Calculations on Heusler Co2MnSi in Fm-3m, cubic with SOGGA11 yield a D(E) averaged from about 0.4 eV below to about 0.4 eV above EF of 0.467 states/eV per atom, a near-EF spin polarization of 42.84 % and a largest local magnetic moment (spin contribution) of 2.884 μ_B. In experiments on it, the ordered moment is 3.57 μB (Heusler, for Mn).
Calculations on ruthenium incorporated on the germanium sublattice in inverse Heusler CoFe2Ge (1/8 substitution) with DFT (PBEsol) yield an energy of substitution of 1.56 eV.
Calculations on copper incorporated on the zinc sublattice in monoclinic ZnNaRbS2 in C2/c, monoclinic (1/6 substitution) with HSE06 hybrid DFT yield an energy of substitution of 1.82 eV.
With r2SCAN meta-GGA, we obtain for the (100) tetragonal Ni2ZrSi2 surface in I4/mmm, tetragonal (7.5 Å slab) a work function φ of 4.62 eV.
With DFT (PBEsol), we obtain for the (10-11) rhombohedral Mo2WV2 surface in R-3m, rhombohedral (7.2 Å slab) a work function φ of 3.75 eV.
With r2SCAN meta-GGA, we obtain for a neutral silver-on-silicon antisite defect in tetragonal Ag2SrSi2 in I4/mmm, tetragonal (25-atom simulation cell) a D(E) averaged from about 0.4 eV below to about 0.4 eV above EF of 0.305 states/eV per atom.
Calculations on gold incorporated on the platinum sublattice in orthorhombic Ni5PtMn2 in Pbam, orthorhombic (1/4 substitution) with r2SCAN meta-GGA yield a cell parameter a of 5.137 angstrom, a lattice constant b of 10.28 angstrom, a lattice parameter c of 3.623 angstrom, an average distance from the dopant site to its 12 nearest neighbors of 2.614 angstrom and an atomic volume change ΔΩ/Ω0 of 0.461 %.
Calculations on a neutral Au vacancy in Pd6Au2Ag in C2/m (36-atom cell) with HSEsol yield a D(E) averaged from about 0.4 eV below to about 0.4 eV above EF of 0.718 states/eV per atom.
With DFT (PBEsol), we obtain for gold incorporated on the palladium sublattice (site 1 of 2) in tetragonal CuPd2Mg in I4/mmm, tetragonal (1/16 substitution) a D(E) averaged from about 0.4 eV below to about 0.4 eV above EF of 0.259 states/eV per atom.
With HSE12s, we obtain for the (11-20) trigonal Ga2Zn2MgBa surface in P-3m1, trigonal (8.8 Å slab) (remark: doubtful: it includes the strain energy of another functional's geometry) a surface energy γ of 0.70 J m-2.
With HSE06 hybrid DFT, we obtain for a neutral iron monovacancy in cubic FeTl2LiF6 in Fm-3m, cubic (40-atom simulation cell) a calculated maximum bandgap in the neighbourhood of the Fermi energy of 1.409 eV, a calculated energy gap between occupied and unoccupied states of 1.409 eV, a total magnetic moment per cell of 14 μ_B and a largest local magnetic moment (spin contribution) of 4.252 μ_B.
With PET-OMat-S (machine-learned potential), we obtain for a neutral titanium monovacancy (site 2 of 2) in rhombohedral PtTi3Se6 in R-3, rhombohedral (30-atom host supercell, chemical potentials taken from the elemental phases) an E_form of 3.19 eV.
With HSE06 hybrid DFT, we obtain for the (010) orthorhombic BiCuCa surface in Pnma, orthorhombic (9.2 Å slab) (remark: doubtful: it includes the strain energy of another functional's geometry) a surface energy γ of 0.68 J m-2.
With DFT (PBEsol), we obtain for orthorhombic PbCo3Ir3Mn3Si2 in Imm2, orthorhombic an average distance d_avg from Si to the 8 nearest atoms of 2.500 angstrom.
Calculations on the (101) surface of CaY2As2 in P4/mbm (10.5 Å film) with r2SCAN meta-GGA yield a surface energy γ of 1.28 J m-2.
Calculations on geikielite (TiMgO3) in R-3, rhombohedral with PBEsol0 yield a calculated maximum bandgap in the neighbourhood of the Fermi energy of 6.163 eV and a calculated energy gap between occupied and unoccupied states of 6.163 eV. As measured, it has a band gap of 3.7 eV (geikielite).